Calculated properties

the reaction CCHC* → CHC* + C* on Rh(111) precovered with 6.0 N per nm² (1.01 nm² cell) was studied in optB88-vdW//rev-vdW-DF2 (remark: not checked against measurements; the layer has a lower arrangement that the search missed), where its reaction energy with each species adsorbed separately equals 0.78 eV.